Simulation summary

Calculations on LiNd2IrO6 [P21/c] with r2SCAN yield a hole effective mass at 17° from the a axis of 6.0 mₑ and a mh* (17° from c*) of 20 mₑ.